DFT results

When the reaction of WBr5 with Si2H6 to form W(SiH3)Br4 and SiH3Br in the gas phase is calculated with PW6B95-D3(BJ)//ωB97X-D3(BJ) (remark: not checked against measurements; strong spin-orbit coupling is left out), the enthalpy of reaction at 298 K is -14.9 kJ/mol. We ran PBE0-D3(BJ)//ωB97X-D3(BJ) on the gas-phase silylation Cu(dmap)2 + SiH4 → Cu(SiH3)(dmap) + Hdmap (Hdmap: 1-dimethylamino-2-propanol, dmap: 1-dimethylamino-2-propoxide) (remark: not checked against measurements) and found that its enthalpy of reaction at 298 K is 97.7 kJ/mol. When the gas-phase reaction SiCl3N(C(CH3)(NCH3))(CH3) → SiCl3NC(CH3)(NCH3) + CH3 is calculated with RPBE//PBE0-D3(BJ) (remark: not checked against measurements), the reaction enthalpy at 298 K is 293.1 kJ/mol. When the gas-phase reaction Ir(C5Me5)(C2H4)2 + NH3 → Ir(NH2)(C2H4)2 + C5Me5H is calculated with ωB97M(2)//PBE0-D3(BJ) (remark: not checked against measurements), the reaction enthalpy at 298 K is 269.3 kJ/mol. We ran ωB97M-V//PBE0-D3(BJ) on the gas-phase reaction SiH2Br2 + NH3 → SiHBr2(NH2) + H2 and found that its reaction enthalpy at 298 K is -56.8 kJ/mol, its Gibbs free energy of reaction at 298 K and 1 bar is -52 kJ/mol, its Gibbs free energy of reaction at 500 K and 1 bar is -50 kJ/mol and its Gibbs free energy of reaction at 700 K and 1 bar is -49 kJ/mol. When the gas-phase reaction MoO3 → MoO2 + O is calculated with RPBE//PBE0-D3(BJ) (remark: not checked against measurements), the reaction enthalpy at 298 K is 598.1 kJ/mol. We ran RPBE//PBE0-D3(BJ) on the gas-phase reaction CH3C(O)NCH2 → CH2NCO + CH3 and found that its reaction enthalpy at 298 K is 237.1 kJ/mol. When the gas-phase protolysis RhCp(CO)2 + HI → RhI(CO)2 + CpH is calculated with PW6B95-D3(BJ)//ωB97X-D3(BJ) (remark: the same calculation in ωB97M-V missed its lab check on transition metals' reaction enthalpies), the enthalpy of reaction at 298 K is 68.2 kJ/mol. When the gas-phase reaction CH3CH(CH3)CHC(CH3)CH3 → Hdmpd + H2 (Hdmpd: 2,4-dimethyl-1,3-pentadiene) is calculated with rev-vdW-DF2//PBE0-D3(BJ) (remark: not checked against measurements), the reaction enthalpy at 298 K is 101.1 kJ/mol. When the gas-phase protolysis Al(CH3CH(CH3)O)(CH3)2 + N2H4 → Al(NH2NH)(CH3)2 + CH3CH(CH3)OH is calculated with PBE0-D3(BJ)//ωB97X-D3(BJ), the enthalpy of reaction at 298 K is 42.7 kJ/mol. When the gas-phase reaction SiH2(NMe2)2 → Si(NMe2)2 + H2 is calculated with ωB97M-V//PBE0-D3(BJ), the reaction enthalpy at 298 K is 131.7 kJ/mol, the Gibbs free energy of reaction at 298 K and 1 bar is 98 kJ/mol, the Gibbs free energy of reaction at 500 K and 1 bar is 74 kJ/mol and the Gibbs free energy of reaction at 700 K and 1 bar is 48 kJ/mol. When the gas-phase reaction WOBr2 → WOBr + Br is calculated with r²SCAN-D4//PBE0-D3(BJ) (remark: not checked against measurements; a ground state's spin is unsure), the reaction enthalpy at 298 K is 394.9 kJ/mol.